β-TeO2 | r²SCAN+D4 | magnetic moment per atom 0.0 μB/atom
Pt2GaSi3 (R3m) | r²SCAN | magnetic moment per atom 0.0 μB/atom
alpha-CeS2 | r²SCAN (remark: the magnetic order is undecided) | magnetic moment per atom 0.3 μB/atom
Ru3Pt2 (R3m, No. 160) | r²SCAN | magnetic moment per atom 0.0 μB/atom
ZnAlON (Pmn21) | r²SCAN | magnetic moment per atom 0.0 μB/atom
CaW4Ru45Os6 (P3m1, No. 156) | r²SCAN | magnetic moment per atom 0.0 μB/atom
TiZnSb2 (I-42d, No. 122) | HSE06+D3 | magnetic moment per atom 0.0 μB/atom
MgC2O4 (P21/c, No. 14) | r²SCAN | magnetic moment per atom 0.0 μB/atom
LuIn3O6 (P-3, No. 147) | r²SCAN | magnetic moment per atom 0.0 μB/atom
Cu2CdSiTeS3 (Cm, No. 8) | r²SCANh | magnetic moment per atom 0.0 μB/atom
Ti2ON (R-3m, No. 166) | r²SCAN | magnetic moment per atom 0.0 μB/atom
GeSb6 (R-3m, No. 166) | r²SCAN+rVV10 | magnetic moment per atom 0.0 μB/atom